Calculated properties

We ran r2SCAN meta-GGA on the point defect Au(Cu) (site 2 of 3) in tetragonal Cu₃TiZn₄ (#123) (1 in 12) and found that its substitution energy E_sub is -0.43 eV.

We ran DFT (PBEsol) on the rhombohedral InScTe₂(112̄0) surface (#166) (10.4 Å film) (remark: doubtful) and found that its work function Φ is 3.92 eV.

When monoclinic Al₂SSe₂ (#8) is calculated with PET-MAD-S 1.6 (machine-learned potential), the volume is 24.3 Å3/atom.

When the rhombohedral Cd₄S₃SnTe₂(112̄0) surface (#160) (4.1 Å film) is calculated with BEEF-vdW, the IP is 5.65 eV.

We ran optB88-vdW on the tetragonal LaMgPdSi₂(100) surface (#119) (6.3 Å film) and found that its density of electronic states g(E) within roughly 0.2 eV on either side of the Fermi level is 0.695 states/eV per atom.

We ran HSE06 hybrid DFT on the (11-20) surface of AuCoO2 (R-3m) (4.3 Å film) and found that its net magnetic moment μ is 0.67 μB/atom.

When the rhombohedral InScSe₂(112̄0) surface (#160) (7.6 Å film) is calculated with DFT (PBEsol), the γ_surf is 0.53 J/m2.

When the monoclinic Bi₃Se₃Te(010) surface (#11) (4.0 Å film) is calculated with HSE06 hybrid DFT (remark: doubtful: it includes the strain energy of another functional's geometry), the γ_surf is 0.14 J/m2.

When monoclinic Br₆SnZr (#12) is calculated with r2SCAN+D3(BJ), the volume is 33.1 Å3/atom.

We ran PET-OMat-S (machine-learned potential) on Sr2Mg2ZnCu3Si4 (Cm) and found that its formation energy is -0.28 eV per atom.

We ran r2SCAN meta-GGA on orthorhombic ordered VTa₀.₅Nb₀.₅O₄ (#71) and found that its maximum spin magnetic moment on a single atom is 1.606 Bohr magnetons.

We ran vdW-DF-C09 on the (001) surface of CoCu2Al8 (C2/m) (9.9 Å film) and found that its density of electronic states g(E) within roughly 0.2 eV on either side of the Fermi level is 0.285 states/eV per atom.